Al2BAs3 (space group Imm2), (100) surface, 11.2 Å slab by DFT (r2SCAN) → VBM depth below vacuum 5.40 eV
Ag2TlAsS4 (space group I222), (010) surface, 10.1 Å slab by v2-sregTM → VBM depth below vacuum 5.32 eV
Sn3GeSe4 (space group P2/c), (010) surface, 16.6 Å slab by rMS-RPBEl → VBM depth below vacuum 4.25 eV
Bi2S2Se (space group R-3m), isolated sheet, 1L by TASK → VBM depth below vacuum 6.73 eV